Q: What does DFT-r2SCAN give for FeF3 (space group #63)?
A: The net moment is 0.00 μB per atom.

Task: estimate the DFT-r2SCAN result for PbBiCuFe2S6 (space group #8).
Answer: net moment 0.00 μB per atom

Q: What does DFT-r2SCAN give for Ba2CuPdO4 (space group Amm2)?
A: The net moment is 0.00 μB per atom.

Q: What does r2SCAN+U give for MnF3 (space group #12)?
A: The net moment is 0.00 μB per atom.

Task: estimate the r2SCAN+U result for CrReO4F2 (space group P1).
Answer: net moment 0.00 μB per atom

Q: What does DFT-r2SCAN give for Na2TiO3 (space group #9)?
A: The net moment is 0.00 μB per atom.

Task: estimate the HSE06+D3 result for ordered BiOI0.5Br0.5 (space group #129).
Answer: net moment 0.00 μB per atom

Task: estimate the DFT-r2SCAN result for La2SnO2S3 (space group #36).
Answer: net moment 0.00 μB per atom

Q: What does DFT-r2SCAN give for AgAsSeS (space group Cc)?
A: The net moment is 0.00 μB per atom.

Task: estimate the DFT-HSE06 result for half-Heusler LiZnAs.
Answer: net moment 0.00 μB per atom

Task: estimate the DFT-r2SCAN result for CaLaH5 (space group #123).
Answer: net moment 0.00 μB per atom

Task: estimate the DFT-HSE06 result for ordered Ba0.5Sr0.5MoO4 (space group #15).
Answer: net moment 0.00 μB per atom

Task: estimate the HSEsol result for CuPS (space group #15).
Answer: net moment 0.00 μB per atom

Task: estimate the r2SCAN+rVV10 result for Cs2Si2S5 (space group #121).
Answer: net moment 0.00 μB per atom

Q: What does DFT-PBE give for Ta4Nb2Si3 (space group I4/mcm)?
A: The net moment is 0.00 μB per atom.

Q: What does DFT-r2SCAN give for YSc(BO3)2 (space group #148)?
A: The net moment is 0.00 μB per atom.